DFT results

Within G₀W₀@r²SCAN, CaZrN2 (R-3m) is found to have a computed E_g,dir − E_g (G0W0, no excitonic effects) of 0.70 eV. Within G₀W₀@r²SCAN, Cs2HfF6 (P-3m1) is found to have a computed E_g,dir − E_g (G0W0, no excitonic effects) of 0.00 eV.